- palladium (Pd) [Fm-3m], I_i, HI and H2 partial pressures of 1 bar each, compound formation neglected: DFT-r2SCAN (remark: not checked against measurements; run without spin, though r2SCAN would give the crystal moments; the small cell strains the interstitial, raising its energy) log₁₀ c_eq (dissolved I atoms per host atom, T = 100 °C) -62.8, log₁₀ c_eq (dissolved I atoms per host atom, T = 400 °C) -36.9, log₁₀ c_eq (dissolved I atoms per host atom, T = 800 °C) -24.8
- NiSi [Pnma], interstitial I, I takes a site of Si and pushes that atom out, under 1 bar of I2, if no compound forms: DFT-r2SCAN (remark: not checked against measurements; the lowest interstitial has a host atom off its site, which may take a high barrier to reach; the small cell strains the interstitial, raising its energy) log₁₀ c_eq (dissolved I atoms per host atom, T = 100 °C) -98.5, log₁₀ c_eq (dissolved I atoms per host atom, T = 400 °C) -56.8, log₁₀ c_eq (dissolved I atoms per host atom, T = 800 °C) -37.4
- TiAlN2 [I41/amd], I_i, kick-out configuration with I on the N site, in equilibrium with 1 bar I2, provided no compound precipitates: RPBE on rescaled r²SCAN geometries (remark: not checked against measurements; the small cell strains the interstitial, raising its energy) log₁₀ c_eq (dissolved I atoms per host atom, T = 100 °C) -188.5, log₁₀ c_eq (dissolved I atoms per host atom, T = 400 °C) -106.8, log₁₀ c_eq (dissolved I atoms per host atom, T = 800 °C) -68.8
- tantalum nitride (TaN) [P-6m2], I_i, I pushes one N aside and takes its lattice position, HI/H2 atmosphere at 1 bar of each gas, barring compound formation: DFT-r2SCAN (remark: not checked against measurements; the small cell strains the interstitial, raising its energy) log₁₀ c_eq (dissolved I atoms per host atom, T = 100 °C) -224.6, log₁₀ c_eq (dissolved I atoms per host atom, T = 400 °C) -127.1, log₁₀ c_eq (dissolved I atoms per host atom, T = 800 °C) -81.7
- cubic Pt [Fm-3m, #225], I bound to a monovacancy, vacancies in thermal equilibrium, I2 partial pressure of 1 bar, neglecting compound formation: DFT-r2SCAN (remark: not checked against measurements; run without spin, though r2SCAN would give the crystal moments) log₁₀ c_eq (dissolved I atoms per host atom, T = 100 °C) -38.9, log₁₀ c_eq (dissolved I atoms per host atom, T = 400 °C) -23.3, log₁₀ c_eq (dissolved I atoms per host atom, T = 800 °C) -15.9